DFT results

Q: What does r2SCAN+rVV10 shifted to the HSE06 gap give for NaAsBr4 in C2/c, #15?
A: The refractive index for 589 nm light polarised parallel to the b-axis is 2.23, the refractive index along the a axis at 589 nm is 2.25 and the refractive index at 589 nm normal to the ab plane is 2.43.

Task: estimate the r2SCAN shifted to the HSE06 gap result for KSb2(PO4)(SO4)2 in P-1.
Answer: refractive index at 589 nm in a direction 21° from the b axis 1.72, n(589 nm) for E ⊥ bc 1.81 and n (λ = 589 nm, E at 13° to c) 1.81

Task: estimate the r2SCAN+rVV10 shifted to the HSE06 gap result for Tl3BiSc2Te6 in C2/m.
Answer: n (λ = 589 nm, E at 38° to c) 4.88, refractive index for 589 nm light polarised parallel to the b-axis 5.03 and refractive index at 589 nm in a direction 21° from the a axis 5.66

Q: What does r2SCAN+rVV10 shifted to the HSE06 gap give for orthorhombic GeS2 in Fdd2, #43?
A: The refractive index along the a axis at 589 nm is 2.38, the refractive index for 589 nm light polarised parallel to the b-axis is 2.38 and the c-axis refractive index at 589 nm is 2.32.
In the lab, GeS2 (Fdd2) shows a refractive index of 2.3 (orthorhombic, single crystal, greatest principal value, yellow light).

Q: What does r2SCAN shifted to the HSE06 gap give for CuPS3 in P42/mnm, #136?
A: The ordinary refractive index at 589 nm is 2.63 and the c-axis refractive index at 589 nm is 2.99.

Q: What does r2SCAN+rVV10 shifted to the HSE06 gap give for CsSrAlSe3 in Cmcm, #63?
A: The refractive index along the a axis at 589 nm is 2.18, the refractive index for 589 nm light polarised parallel to the b-axis is 2.13 and the c-axis refractive index at 589 nm is 2.18.

Q: What does r2SCAN+U shifted to the HSE06 gap give for Co3V2O8 in Cmc21?
A: The refractive index along the a axis at 589 nm is 2.38, the refractive index for 589 nm light polarised parallel to the b-axis is 2.37 and the c-axis refractive index at 589 nm is 2.39.

Task: estimate the r2SCAN+rVV10 shifted to the HSE06 gap result for HgUBr3 in R-3, #148.
Answer: ordinary refractive index at 589 nm 2.10 and c-axis refractive index at 589 nm 2.18

Task: estimate the r2SCAN+rVV10 shifted to the HSE06 gap result for Ba2SiSe4 in P21/c, #14.
Answer: refractive index at 589 nm in a direction 3° from the a axis 2.45, refractive index for 589 nm light polarised parallel to the b-axis 2.45 and n (λ = 589 nm, E nearly ⊥ ab) 2.48

Q: What does r2SCAN+rVV10 shifted to the HSE06 gap give for Rb2CeAg2Se4 in C2/m?
A: The n (λ = 589 nm, E nearly ⊥ ab) is 2.56, the refractive index for 589 nm light polarised parallel to the b-axis is 2.64 and the refractive index at 589 nm in a direction 9° from the a axis is 3.15.

Q: What does r2SCAN shifted to the HSE06 gap give for TlO(OH) in Pmn21, #31?
A: The refractive index along the a axis at 589 nm is 2.44, the refractive index for 589 nm light polarised parallel to the b-axis is 2.47 and the c-axis refractive index at 589 nm is 2.37.

Q: What does r2SCAN+rVV10 shifted to the HSE06 gap give for C12H15Cl3NO5P in P21, #4?
A: The refractive index for 589 nm light polarised parallel to the b-axis is 1.67, the refractive index at 589 nm in a direction 29° from the a axis is 1.69 and the n (λ = 589 nm, E at 24° to c) is 1.74.

Q: What does r2SCAN+U shifted to the HSE06 gap give for LiMnGaF6 in P-31c?
A: The ordinary refractive index at 589 nm is 1.48 and the c-axis refractive index at 589 nm is 1.47.

Task: estimate the r2SCAN+rVV10 shifted to the HSE06 gap result for UO2Br in Cmcm, #63.
Answer: refractive index along the a axis at 589 nm 2.09, refractive index for 589 nm light polarised parallel to the b-axis 2.16 and c-axis refractive index at 589 nm 2.29

Q: What does r2SCAN shifted to the HSE06 gap give for clinokurchatovite (CaMgB2O5)?
A: The refractive index for 589 nm light polarised parallel to the b-axis is 1.65, the n (λ = 589 nm, E at 18° to c) is 1.67 and the refractive index at 589 nm in a direction 30° from the a axis is 1.69.

Q: What does r2SCAN shifted to the HSE06 gap give for YAg3Sc2Se6 in C2/m, #12?
A: The refractive index at 589 nm normal to the ab plane is 3.01, the refractive index for 589 nm light polarised parallel to the b-axis is 3.20 and the refractive index along the a axis at 589 nm is 3.21.